First-principles data

Co (P6_3/mmc, hexagonal), one carbon atom captured by a single vacancy, ferromagnetic phase, 5 Co in the first coordination shell of C / r²SCAN on rescaled RPBE geometries (remark: not checked against measurements; this functional tends to overestimate metals' moments) / interstitial C–vacancy binding energy without zero-point correction (positive = attractive) 0.30 eV / C–vacancy binding energy (relative to interstitial C, positive for attraction, including RPBE zero-point energy) 0.31 eV